Computed values

Compound; Space group; Case; Functional; Remark; Result
bixbyite In2O3; Ia-3; N on O's site next to interstitial H, charge +1, spin 1/2, about C1 symmetry, nucleus: O with 4 In at 2.12 to 2.23 Å, 2.89 Å from the atom with the most spin; HSE06; this charge is never the stable one; "¹⁷O hyperfine coupling (Axx + Ayy + Azz)/3 -8.38 MHz; axial component of the ¹⁷O hyperfine tensor, (A∥ − A_iso)/2 -7.43 MHz; site spin magnetisation (Voronoi-cell integration) 0.038 electrons; PAW-sphere s spin population of the atom 0.001 electrons; local p-channel spin population (PAW-sphere projection) 0.035 electrons"
monoclinic Ga2O3; -; Ga vacancy, charge +1, spin 1, on the Ga site with 4 O at a mean 1.84 Å, about C1 symmetry, nucleus: O with 1 O at 1.31 Å and 1 Ga at 2.17 Å, 6.56 Å from the atom with the most spin; r2SCAN on HSE06 geometries; "a lower, rearranged state exists; the state is in doubt; in a test radical the isotropic part was over 25% off the all-electron value"; "¹⁷O hyperfine coupling (Axx + Ayy + Azz)/3 -39.5 MHz; axial component of the ¹⁷O hyperfine tensor, (A∥ − A_iso)/2 -48.7 MHz"
monoclinic HfO2; -; vacancy-vacancy pair (V(Hf)–V(O)), charge -1, spin 1/2, on the O site with 3 Hf at a mean 2.08 Å, about C1 symmetry, nucleus: O with 3 Hf at 2.05 to 2.15 Å, 2.59 Å from the atom with the most spin; r2SCAN on HSE06 geometries; "this charge is never the stable one; in a test radical the isotropic part was over 25% off the all-electron value"; "¹⁷O hyperfine coupling (Axx + Ayy + Azz)/3 -13.7 MHz; axial component of the ¹⁷O hyperfine tensor, (A∥ − A_iso)/2 -9.00 MHz"
low quartz (SiO2); -; Ga-N pair (Ga(Si)–N(O)), charge +1, spin 1/2, about C1 symmetry, nucleus: O with 1 N at 1.33 Å and 1 Si at 1.73 Å, 1.33 Å from the atom with the most spin; DD-PBE0 on HSE06 geometries; -; "¹⁷O hyperfine coupling (Axx + Ayy + Azz)/3 -42.0 MHz; axial component of the ¹⁷O hyperfine tensor, (A∥ − A_iso)/2 -47.9 MHz; ¹⁷O quadrupole coupling constant -13.5 MHz; site spin magnetisation (Voronoi-cell integration) 0.251 electrons"
ordered Hf0.5Zr0.5O2; No. 7; vacancy-vacancy pair (V(O)–V(O)), polar orthorhombic phase, Hf and Zr in alternate (001) planes, charge +1, spin 1/2, on the O site with 1 Hf and 2 Zr at a mean 2.11 Å and the O site with 2 Hf and 2 Zr at a mean 2.19 Å, about C1 symmetry, nucleus: O with 2 Zr at 2.06 to 2.13 Å and 1 Hf at 2.15 Å, 2.13 Å from the atom with the most spin; PBEsol on HSE06 geometries; -; "¹⁷O hyperfine coupling (Axx + Ayy + Azz)/3 -5.40 MHz; axial component of the ¹⁷O hyperfine tensor, (A∥ − A_iso)/2 -2.45 MHz; ¹⁷O quadrupole coupling constant 0.71 MHz; site spin magnetisation (Voronoi-cell integration) 0.038 electrons"
monoclinic ZrO2; No. 14; substitutional N impurity at the O site, charge 0, spin 1/2, on the O site with 3 Zr at a mean 2.09 Å, about C1 symmetry, nucleus: O with 4 Zr at 2.16 to 2.27 Å, 2.99 Å from the atom with the most spin, mean of 2 alike; r2SCAN on HSE06 geometries; "this charge is never the stable one; in a test radical the isotropic part was over 25% off the all-electron value"; "¹⁷O hyperfine coupling (Axx + Ayy + Azz)/3 -5.09 MHz; axial component of the ¹⁷O hyperfine tensor, (A∥ − A_iso)/2 -2.56 MHz"
Ga1 In1 O4 Zn1; No. 10; F-Li pair (F(O)–Li(Zn)), Ga and Zn ordered in rows, charge +2, spin 1, on the O site with 3 In and 1 Zn at a mean 2.12 Å, about C1 symmetry, nucleus: O with 1 Ga at 1.91 Å, 1 Li at 1.96 Å and 1 Zn at 2.03 Å, with the most spin, mean of 2 alike; DD-PBE0 on HSE06 geometries; -; "¹⁷O hyperfine coupling (Axx + Ayy + Azz)/3 -25.3 MHz; axial component of the ¹⁷O hyperfine tensor, (A∥ − A_iso)/2 -63.1 MHz; ¹⁷O quadrupole coupling constant -13.3 MHz; site spin magnetisation (Voronoi-cell integration) 0.830 electrons"
alpha-Al2O3; No. 167; substitutional Ga impurity at the Al site, charge +1, spin 1/2, about C1 symmetry, nucleus: O with 4 Al at 1.89 to 2.08 Å, 2.4 Å from the atom with the most spin; PBEsol on HSE06 geometries; -; "¹⁷O hyperfine coupling (Axx + Ayy + Azz)/3 -18.6 MHz; axial component of the ¹⁷O hyperfine tensor, (A∥ − A_iso)/2 -41.6 MHz; ¹⁷O quadrupole coupling constant -2.66 MHz; site spin magnetisation (Voronoi-cell integration) 0.260 electrons"
wurtzite ZnO; No. 186; N-vacancy pair (N(O)–V(O)), charge 0, spin 1/2, about Cs symmetry, nucleus: O with 4 Zn at 1.97 to 1.99 Å, 3.78 Å from the atom with the most spin; r2SCAN on HSE06 geometries; "this charge is never the stable one; in a test radical the isotropic part was over 25% off the all-electron value"; "¹⁷O hyperfine coupling (Axx + Ayy + Azz)/3 -18.9 MHz; axial component of the ¹⁷O hyperfine tensor, (A∥ − A_iso)/2 -4.39 MHz"
rutile TiO2; -; substitutional Fe impurity at the Ti site, charge 0, spin 2, about D2h symmetry, nucleus: O with 2 Ti at 1.88 to 1.89 Å and 1 Fe at 2.05 Å, 2.05 Å from the atom with the most spin, mean of 2 alike; r2SCAN on HSE06 geometries; in a test radical the isotropic part was over 25% off the all-electron value; "¹⁷O hyperfine coupling (Axx + Ayy + Azz)/3 -18.0 MHz; axial component of the ¹⁷O hyperfine tensor, (A∥ − A_iso)/2 -2.52 MHz"
rock-salt MgO; -; Mg vacancy, charge 0, spin 1, about D4h symmetry, nucleus: O with 6 Mg at 2.08 to 2.15 Å, 2.94 Å from the atom with the most spin, mean of 8 alike; r2SCAN on HSE06 geometries; "HSE06, which gave the structure, may spread the hole too far; in a test radical the isotropic part was over 25% off the all-electron value"; "¹⁷O hyperfine coupling (Axx + Ayy + Azz)/3 -1.90 MHz; axial component of the ¹⁷O hyperfine tensor, (A∥ − A_iso)/2 -2.94 MHz"